Computed values

| formula | symmetry | theory | result |
|---|---|---|---|
| CaGe₃Br₈ | R-3m | r²SCAN+rVV10 | hole eff. mass (ab plane) 1.1 m_e; hole effective mass along c 1.4 m_e |
| CrV2O6 | Pc | r²SCAN+U | local magnetic moment on Cr 2.33 Bohr magnetons |
| SrMgNiGa | R3m | DFT-r2SCAN | L* value 78; CIELAB red-green coordinate a* -9; b* (CIELAB color) 5; C* value in CIELAB color space 10 |
| TiRuPdAl | P4mm | DFT-r2SCAN | avg. Bader charge (Ti) 1.49 e; avg. Bader charge (Ru) -1.70 e; avg. Bader charge (Pd) -1.55 e; avg. Bader charge (Al) 1.76 e |